DFT results

PET-MAD-S 1.6 (machine-learned potential) predicts that tetragonal Mo₆SnPb in No. 123 (remark: without LO-TO splitting) has a maximum zone-center phonon frequency (no LO-TO splitting) of 242 1/cm.
EAM (force field) predicts that monoclinic PtCoAl in No. 12 has a B_0 of 187 GPa.
GGA-PBEsol gives LaPdIn in P-6m2 (remark: without LO-TO splitting) a maximum zone-center phonon frequency (no LO-TO splitting) of 171 1/cm.
HSE12s gives orthorhombic SnPtS₄ in No. 74 a theoretical minimum direct energy gap of 1.990 eV.
vdW-DF-cx predicts that orthorhombic SrNiPb₂ in No. 63 (at p = 1.5 GPa) has an atomic volume of 25.4 Å^3/atom.
r2SCAN+D3(BJ) predicts that stannite Cu₂CdGeSe₄ (remark: doubtful: it includes the strain energy of another functional's geometry) has a formation energy per atom of -0.39 eV per atom.
GGA-PBEsol gives rhombohedral Al₇As₃Sb₄ in No. 160 a directionally averaged hole effective mass (harmonic mean) of 0.240 m_e.
rev-vdW-DF2 predicts that monoclinic ordered WGe₀.₅Sn₁.₅ in No. 8 has a theoretical bandgap of 0.00 eV.
rev-vdW-DF2 gives rhombohedral VHfNbS₆ in No. 146 an electronic density of states near the Fermi level (within about 0.2 eV) of 0.537 states/eV per atom, a spin polarization around the Fermi energy of 50.16 % and a largest atomic spin magnetic moment of 1.227 Bohr magnetons.
GGA-PBEsol gives hexagonal AuRhSe₂ in No. 194 an atomic volume of 21.5 Å^3/atom.
GGA-PBEsol gives NiCu6 in C2/m (+0.75% uniaxial strain along [010]) a theoretical bandgap of 0.00 eV.
r2SCAN+D3(BJ) gives BiN2F5 in Immm (+1.5% biaxial strain in the (100) plane) a theoretical bandgap of 2.91 eV.